Simulation summary

Crystal, Case, Functional, Remark, C_Q(¹⁷O) [MHz], η_Q
a-InGaZnO₄, "O atom (bonded to 2 In, 1 Ga and 1 Zn; 3.59 Å from the defect) at an O vacancy (charge 0; the missing O was bonded to 3 In and 1 Zn; nearest metals In at 1.5 Å, In at 2.0 Å, In at 2.4 Å, Zn at 2.5 Å and Zn at 3.1 Å)", DFT (r2SCAN), such values missed their lab check; a learned potential made the glass, -3.01, 0.32